{"formula": "monoclinic Ni2O7PV", "sg": "Cm, no. 8", "xc": "HSE06 hybrid DFT", "remark": "without LO-TO splitting", "ω_max(Γ) [1/cm]": 1095}
{"formula": "orthorhombic Mn5Pt intermetallic", "sg": "Cmmm, no. 65", "xc": "PET-OMat-S (machine-learned potential)", "remark": "without LO-TO splitting", "ω_max(Γ) [1/cm]": 235}
{"formula": "orthorhombic Ba6SrCa2Zn3 intermetallic", "sg": "Cmm2, no. 35", "xc": "PET-MAD-S 1.6 (machine-learned potential)", "remark": "without LO-TO splitting", "ω_max(Γ) [1/cm]": 133}
{"formula": "triclinic Ge3O4Sn", "sg": "P1, no. 1", "case": "+2.25% (001) biaxial strain", "xc": "rVV10", "remark": "without LO-TO splitting", "ω_max(Γ) [1/cm]": 528}
{"formula": "monoclinic TaVMo2 intermetallic", "sg": "C2/m, no. 12", "xc": "DFT (PBEsol)", "remark": "without LO-TO splitting", "ω_max(Γ) [1/cm]": 271}
{"formula": "tetragonal Mn3FeNi2 intermetallic", "sg": "P4/mmm, no. 123", "xc": "DFT (PBEsol)", "remark": "doubtful: it relaxed to a cell whose proportions differ from the given one's by over 8%; without LO-TO splitting", "ω_max(Γ) [1/cm]": 291}
{"formula": "monoclinic AgSScSe", "sg": "Cm, no. 8", "xc": "r2SCAN meta-GGA", "remark": "without LO-TO splitting", "ω_max(Γ) [1/cm]": 306}
{"formula": "La2OSeF2", "sg": "R-3m", "xc": "HSE06 hybrid DFT", "remark": "without LO-TO splitting", "ω_max(Γ) [1/cm]": 517}
{"formula": "rhombohedral tantalum selenide TaSe2", "sg": "R-3m, no. 166", "xc": "rev-vdW-DF2", "remark": "without LO-TO splitting", "ω_max(Γ) [1/cm]": 261}
{"formula": "tetragonal CaO4Se", "sg": "I41/amd, no. 141", "xc": "DFT (PBEsol)", "remark": "without LO-TO splitting", "ω_max(Γ) [1/cm]": 868}
{"formula": "monoclinic gallium aluminum nitride GaAl3N4", "sg": "C2/m, no. 12", "case": "at 4 GPa", "xc": "r2SCAN meta-GGA", "remark": "without LO-TO splitting", "ω_max(Γ) [1/cm]": 765}
{"formula": "trigonal Mg6Ir2Rh intermetallic", "sg": "P-3m1, no. 164", "xc": "PET-OMAD-S (machine-learned potential)", "remark": "without LO-TO splitting", "ω_max(Γ) [1/cm]": 349}